Simulation summary

YBiO2Te in I4mm by LDA (remark: doubtful: it includes the strain energy of another functional's geometry) => heat of formation -2.14 eV atom⁻¹
SnSi3O8 in Immm, (001)-plane biaxial strain: -2% by rigid-ion Morse (force field) => energy relative to the unstrained structure 16.24 meV/atom, mean in-plane normal stress in the tension-positive convention -14.58 GPa
WMoS4, sheet by r²SCAN => ionisation energy 6.00 eV
Pb3Zn2SeTe4 in C2/m, -0.8% uniaxial strain along [100] by r²SCAN => mean atomic volume 32.2 Å³ per atom